Simulation summary

formula & symmetry & case & theory & remark & top optical phonon [cm-1] \\
\hline
Ti$_3$HfC$_4$ & #47 & - & PET-MAD-S 1.6 (machine-learned potential) & without LO-TO splitting & 679 \\
In3Te2S2 & C2/m & - & MACE-MPA-0 (machine-learned potential) & without LO-TO splitting & 197 \\
Hf2AlN & R3m & - & PET-OMAD-S (machine-learned potential) & without LO-TO splitting & 520 \\
Sr2SI2 & R-3m & - & rVV10 & without LO-TO splitting & 213 \\
Lu$_2$AsTe & #194 & - & DFT-r2SCAN & without LO-TO splitting & 204 \\
CoCuAl2 & Imm2 & - & MACE-MPA-0 (machine-learned potential) & without LO-TO splitting & 348 \\
rorisite (CaFCl) & #129 & (001) in-plane biaxial strain of -1.2% & PET-OMAD-S (machine-learned potential) & without LO-TO splitting & 343 \\
Ir$_2$CoMoHf$_2$Si$_3$ & #38 & - & MACE-MPA-0 (machine-learned potential) & without LO-TO splitting & 359 \\
ScAg$_2$NaCl$_6$ & #146 & - & MACE-MPA-0 (machine-learned potential) & without LO-TO splitting & 264 \\
SnMgB$_4$ & #191 & - & PET-MAD-S 1.6 (machine-learned potential) & without LO-TO splitting & 752 \\
Al2BiSbO8 & Immm & - & DFT-PBEsol & without LO-TO splitting & 747 \\
Sn$_2$PdSc & #129 & - & PET-OMat-S (machine-learned potential) & without LO-TO splitting & 189 \\
Zn$_2$Hg$_2$MgTe$_5$ & #44 & - & SevenNet-0+D3(BJ) (machine-learned potential) & without LO-TO splitting & 274 \\
C$_4$H$_{10}$Se & #4 & external pressure of 2 GPa & rVV10 & without LO-TO splitting & 3062 \\
SnCs$_2$Cl$_3$Br & #107 & - & MACE-MPA-0 (machine-learned potential) & without LO-TO splitting & 159 \\
InSc$_3$La$_4$O$_{12}$ & #2 & - & MACE-MPA-0 (machine-learned potential) & without LO-TO splitting & 609 \\